Simulation summary

[rev-vdW-DF2//r²SCAN+rVV10] Ir(111) whose terrace holds 3.9 F atoms per nm², etch step *IrF3 + *F → IrF4(g) (the Ir is an adatom, and takes F from the terrace), 1.02 nm² cell (remark: not checked against measurements; a higher saddle may lie on the way; the open-shell product is less sure): maximum energy climb along the path through desorption, from any state to a later one = 2.83 eV
[rev-vdW-DF2] outward diffusion of N at the Al/Sc-terminated Al3Sc(111) surface, the most weakly bound atom of an adsorbed layer of 4.6 N atoms/nm² (4 per cell), with the others left on the surface, from its most stable site 2.15 to 4.3 Å deep to that up to 2.15 Å deep (remark: not checked against measurements): overall energy barrier without zero-point correction = 1.05 eV, ZPE correction to the activation energy = -0.02 eV, preexponential factor A at 300 °C = 7.6e+12 s⁻¹
[HSE06-D3(BJ)//r²SCAN+rVV10] fluorinated m-ZrO₂(-111) with 18.0 F/nm², ligand transfer F* + Si(CH3)4 → CH3* + SiF(CH3)3, which hands CH3 to a top Zr atom (originally bonded to 5 F and 3 O), 1.33 nm² cell (remark: r2SCAN+rVV10 missed its lab check on barriers; a higher saddle may lie on the way; a lower path may exist; other bonds change too; the product has a lower form; the starting site has a lower form; the surface is metastable, as it has a lower form): maximum energy climb along the path through desorption, from any state to a later one = 1.65 eV
[HSE06-D3(BJ)//r²SCAN+rVV10 with a ωB97M-V cluster correction] a-SiO₂ (4.1 OH/nm²), reaction O-H* + SiH(NMe2)3 → O-Si(NMe2)3* + H2 (first ligand exchange), 1.45 nm² cell (remark: r2SCAN+rVV10 missed its lab check on barriers; includes a rearrangement after desorption; one patch of a glass that a learned potential made): largest energy rise from any state to any later state along the reaction coordinate, including product desorption = 1.86 eV